First-principles data

[DFT-PBE] 2H-SiC (space group P63mc): calculated band gap = 2.3 eV [measured: band gap = 3.2 eV (2H)]
[DFT (LDA)] ordered W0.5Mo0.5STe, nanosheet, in-plane εxx = εyy = +1%: calculated band gap = 1.1 eV
[HSE06@PBE] ordered Sn0.5Ge0.5S0.5Se0.5 (space group Pm), +1.5% (001) biaxial strain: calculated band gap = 1.3 eV
[DFT-PBEsol] ordered Zr0.5Hf0.5Si (space group Pm), at the lattice parameters of ZrTiSi2: calculated band gap = 0.0 eV
[GW (G0W0@LDA)] wurtzite zinc monoxide, ε_[11-20] = +1%, uniaxial: calculated band gap = 2.4 eV [measured: unstrained ZnO (P63mc): band gap = 3.44 eV]
[WC] WCrO6 (space group P4/mmm), -3% biaxial strain in the (001) plane: calculated band gap = 0.0 eV
[optB86b-vdW] ordered HgTe0.5S0.5 (space group Fmmm), external pressure of 4 GPa: calculated band gap = 0.0 eV
[PW91] ordered YGa0.5Al1.5N3 (space group P3m1): calculated band gap = 0.6 eV
[DFT (LDA)] In2GaAs3 (space group P63mc), +1% (0001) biaxial strain: calculated band gap = 0.0 eV
[DFT-PBE] WTaC2 (space group P4/mmm), at the lattice parameters of NbTaC2: calculated band gap = 0.0 eV
[DFT-PBE] Sr2HfPbO6 (space group Fm-3m): calculated band gap = 3.0 eV
[GW (G0W0@PBE)] Li2SbNbO6 (space group R-3): calculated band gap = 4.5 eV